HSE06 on r2SCAN geometries gives a Ga atom (bonded to 5 O; 3.86 Å from the defect) at interstitial H (charge +1; as a hydroxyl; nearest metals Zn at 2.4 Å, Ga at 2.6 Å, In at 2.7 Å, Ga at 2.9 Å and Ga at 3.3 Å) in a-InGaZnO (In:Ga:Zn = 1:4:1) (remark: such values missed their lab check; a learned potential made the glass) a NQCC C_Q for Ga-71 of -27.0 MHz.
LAK on r2SCAN geometries gives a Ga atom (bonded to 4 O; 3.43 Å from the defect) (the higher in coupling of 2 such) at an O vacancy with one H 2.4 Å away (charge -1; as H on metal; the missing O was bonded to 4 Ga; the metals nearest to the vacant site are Ga at 1.2 Å, Ga at 1.5 Å, Ga at 3.2 Å, Ga at 3.4 Å and Ga at 3.4 Å) in amorphous form of Ga$_2$O$_3$ (remark: such values missed their lab check; a learned potential made the glass; metals trap two of the electrons) a NQCC C_Q for Ga-71 of 9.7 MHz.
LAK on r2SCAN geometries predicts that a Ga atom (bonded to 4 O; 3.04 Å from the defect) at an O vacancy (charge +2; the missing O was bonded to 2 Ga and 1 Zn; nearest metals Zn at 2.1 Å, Ga at 2.3 Å, Ga at 2.9 Å, Ga at 3.0 Å and Zn at 3.7 Å) in a-InGaZnO (In:Ga:Zn = 1:2:1) (remark: such values missed their lab check; a learned potential made the glass) has a NQCC C_Q for Ga-71 of 31.9 MHz.
HSE06 on r2SCAN geometries predicts that a Ga atom (bonded to 4 O at 1.82 to 1.89 Å) (the higher in coupling of 2 such) in a-InGaZnO (In:Ga:Zn = 2:1:3) (quenched, defect-free, sample ID 3) (remark: such values missed their lab check; a learned potential made the glass) has a NQCC C_Q for Ga-71 of -12.2 MHz.
LAK on r2SCAN geometries predicts that a Ga atom (bonded to 4 O; 3.73 Å from the defect) at an O vacancy holding two H (charge 0; as two H on metals; the missing O was bonded to 2 Ga and 2 Zn; nearest metals Ga at 2.2 Å, Ga at 2.4 Å, Zn at 2.5 Å, Zn at 2.6 Å and Ga at 3.6 Å) in Ga-Zn-O in the amorphous phase (Ga:Zn at. ratio 2:1) (remark: such values missed their lab check; a learned potential made the glass; the sign means little, as η is near 1) has a NQCC C_Q for Ga-71 of 18.4 MHz.
HSE06 on r2SCAN geometries predicts that a Ga atom (bonded to 5 O at 1.88 to 1.98 Å) in In-Ga-O in the amorphous phase (In:Ga at. ratio 1:5) (quenched, defect-free, sample ID 5) (remark: such values missed their lab check; a learned potential made the glass) has a NQCC C_Q for Ga-71 of 23.4 MHz.
HSE06 on r2SCAN geometries predicts that a Ga atom (with a share of the trapped electrons; neighbours O at 1.85, 1.90 and 1.90 Å; nearest metal Zn at 2.71 Å; 1.59 Å from the defect) at an O vacancy (charge 0; the missing O was bonded to 1 In, 1 Ga and 1 Zn; nearest metals Ga at 1.6 Å, Zn at 1.6 Å, In at 1.9 Å, Ga at 3.5 Å and Ga at 3.6 Å) in amorphous InGaZnO$_4$ generated with a cooling rate of 3 K/ps (remark: such values missed their lab check; a learned potential made the glass) has a NQCC C_Q for Ga-71 of -9.2 MHz and an asymmetry parameter η of the electric field gradient tensor of 0.52.
LAK on r2SCAN geometries gives a Ga atom (with a share of the trapped electrons; neighbours O at 1.86, 1.87 and 1.93 Å; nearest metal Ga at 2.47 Å; 1.64 Å from the defect) at an O vacancy holding one H (charge -1; as H on metal; the missing O was bonded to 1 In, 2 Ga and 1 Zn; nearest metals Ga at 1.6 Å, Ga at 1.8 Å, Zn at 2.5 Å, In at 2.8 Å and Ga at 3.3 Å) in a-InGaZnO (In:Ga:Zn = 2:3:1) (remark: such values missed their lab check; a learned potential made the glass; metals trap two of the electrons, and in HSE06 such forms are almost never as stable as charge +1) a NQCC C_Q for Ga-71 of 28.1 MHz and an asymmetry parameter η of the electric field gradient tensor of 0.15.
LAK on r2SCAN geometries predicts that a Ga atom (bonded to 5 O; 3.61 Å from the defect) at interstitial H (charge -1; as H on metal; nearest metals Ga at 1.6 Å, Ga at 2.3 Å, Ga at 2.6 Å, Ga at 3.0 Å and Ga at 3.2 Å) in amorphous Ga-Zn oxide (Ga:Zn = 5:1) (remark: such values missed their lab check; a learned potential made the glass; usually not the lowest form at this charge) has a NQCC C_Q for Ga-71 of 14.7 MHz.
LAK on r2SCAN geometries predicts that a Ga atom (bonded to 4 O; to 5 O without the defect; 2.90 Å from the defect) at interstitial H (charge +1; as a hydroxyl; nearest metals Ga at 2.5 Å, In at 2.6 Å, In at 2.7 Å, In at 2.8 Å and In at 2.8 Å) in amorphous In-Ga-Zn oxide (In:Ga:Zn = 3:2:1) (remark: such values missed their lab check; a learned potential made the glass) has a NQCC C_Q for Ga-71 of -27.1 MHz.
r²SCAN gives a Ga atom (bonded to 5 O; 3.26 Å from the defect) at interstitial H (charge -1; as H on metal; nearest metals Zn at 1.7 Å, Zn at 1.7 Å, Zn at 3.2 Å, Ga at 3.3 Å and Ga at 3.3 Å) in Ga-Zn-O in the amorphous phase (Ga:Zn at. ratio 1:1) (remark: such values missed their lab check; a learned potential made the glass; usually not the lowest form at this charge) a NQCC C_Q for Ga-71 of -13.6 MHz and an asymmetry parameter η of the electric field gradient tensor of 0.38.
HSE06 on r2SCAN geometries gives a Ga atom (bonded to 4 O at 1.80 to 1.88 Å) in amorphous In-Ga oxide (In:Ga = 1:1) (defect-free, quenched sample 5) (remark: such values missed their lab check; a learned potential made the glass) a NQCC C_Q for Ga-71 of 13.4 MHz.
r²SCAN predicts that a Ga atom (bonded to 5 O; 3.43 Å from the defect) at an O vacancy holding one H (charge +1; as H on metal; the missing O was bonded to 2 In and 1 Ga; nearest metals Ga at 1.7 Å, In at 2.1 Å, In at 2.3 Å, Ga at 3.4 Å and Ga at 3.5 Å) in In-Ga-O in the amorphous phase (In:Ga at. ratio 1:2) (remark: such values missed their lab check; a learned potential made the glass) has a NQCC C_Q for Ga-71 of 21.2 MHz and an asymmetry parameter η of the electric field gradient tensor of 0.77.
HSE06 on r2SCAN geometries predicts that a Ga atom (bonded to 4 O; 2.54 Å from the defect) at interstitial H (charge -1; as H on metal; nearest metals In at 1.8 Å, In at 2.3 Å, Ga at 2.5 Å, In at 3.2 Å and Ga at 3.5 Å) in In-Ga-O in the amorphous phase (In:Ga at. ratio 2:1) (remark: such values missed their lab check; a learned potential made the glass; usually not the lowest form at this charge) has a NQCC C_Q for Ga-71 of 19.4 MHz.
r²SCAN predicts that a Ga atom (bonded to 4 O; 3.55 Å from the defect) at an O vacancy (charge 0; the missing O was bonded to 1 Ga and 2 Zn; nearest metals Zn at 1.6 Å, Ga at 1.6 Å, Zn at 2.1 Å, Zn at 3.3 Å and Ga at 3.3 Å) in a-InGaZnO (In:Ga:Zn = 1:1:2) (remark: such values missed their lab check; a learned potential made the glass; includes a lasting rearrangement of the glass) has a NQCC C_Q for Ga-71 of -19.9 MHz and an asymmetry parameter η of the electric field gradient tensor of 0.31.
r²SCAN predicts that a Ga atom (bonded to 4 O; 3.53 Å from the defect) at interstitial H (charge -1; as H on metal; nearest metals Zn at 1.6 Å, Zn at 1.7 Å, Ga at 2.7 Å, Zn at 3.0 Å and Ga at 3.5 Å) in Ga-Zn-O in the amorphous phase (Ga:Zn at. ratio 1:2) (remark: such values missed their lab check; a learned potential made the glass; usually not the lowest form at this charge; includes a lasting rearrangement of the glass) has a NQCC C_Q for Ga-71 of -11.3 MHz and an asymmetry parameter η of the electric field gradient tensor of 0.70.
r²SCAN gives a Ga atom (bonded to 4 O; 3.60 Å from the defect) at an O vacancy (charge +2; the missing O was bonded to 2 In and 2 Zn; nearest metals Zn at 2.2 Å, Zn at 2.2 Å, Ga at 2.7 Å, In at 2.8 Å and In at 2.9 Å) in a-InGaZnO (In:Ga:Zn = 1:1:4) (remark: such values missed their lab check; a learned potential made the glass) a NQCC C_Q for Ga-71 of -28.2 MHz and an asymmetry parameter η of the electric field gradient tensor of 0.76.